[derived from HSE06, and from the study of a defect (r2SCAN, against HSE06's band edges, with one trapped carrier's self-interaction removed)] CaFe2O4-type SrY2O4, point defect Ca_Y: distance of the dopant's acceptor level from the nearer band edge = 0.97 eV
[derived from HSE06, and from the study of a defect (r2SCAN, against HSE06's band edges, with one trapped carrier's self-interaction removed)] ilmenite MgSnO3, point defect Li_Mg: distance of the dopant's acceptor level from the nearer band edge = 1.41 eV
[derived from HSE06, and from the study of a defect (r2SCAN, against HSE06's band edges, with one trapped carrier's self-interaction removed)] BaSr2O3 in P-3m1, point defect Na_Sr: distance of the dopant's acceptor level from the nearer band edge = 0.82 eV
[derived from HSE06 and from a hydrogen-like model (on r2SCAN+rVV10's band mass)] CdZn4Te4Se in Imm2, Li on Zn's site: distance of the dopant's acceptor level from the nearer band edge = 0.04 eV
[derived from HSE06, and from the study of a defect (r2SCAN, against HSE06's band edges)] sillenite Bi12SiO20, point defect Pb_Bi: distance of the dopant's acceptor level from the nearer band edge = 0.90 eV
[derived from HSE06, and from the study of a defect (r2SCAN, against HSE06's band edges, with one trapped carrier's self-interaction removed)] GaN, point defect Zn_Ga: distance of the dopant's acceptor level from the nearer band edge = 0.57 eV
[derived from HSE06, and from the study of a defect (r2SCAN, against HSE06's band edges, with one trapped carrier's self-interaction removed)] Pr3HoO6 in Ia-3, point defect Ca_Pr (remark: 4f levels left out): distance of the dopant's acceptor level from the nearer band edge = 1.02 eV
[derived from HSE06 and from a hydrogen-like model (on r2SCAN's band mass)] BeSiAsP in Cc, point defect Li_Be: distance of the dopant's acceptor level from the nearer band edge = 0.05 eV
[derived from HSE06, and from the study of a defect (r2SCAN+rVV10, against HSE06's band edges, with one trapped carrier's self-interaction removed)] ordered Mg0.8Cd0.2Se in P3m1, point defect Li_Mg: distance of the dopant's acceptor level from the nearer band edge = 0.52 eV
[derived from HSE06 and from a hydrogen-like model (on r2SCAN+rVV10's band mass)] CdZn2Se3 in Cc, point defect Li_Zn: distance of the dopant's acceptor level from the nearer band edge = 0.08 eV
[derived from HSE06 and from a hydrogen-like model (on r2SCAN's band mass)] Zn3WN4 in Pmn21, Li on Zn's site: distance of the dopant's acceptor level from the nearer band edge = 0.12 eV
[derived from HSE06, and from the study of a defect (r2SCAN, against HSE06's band edges, with one trapped carrier's self-interaction removed)] 8H-SiC in P63mc, point defect B_Si: distance of the dopant's acceptor level from the nearer band edge = 0.44 eV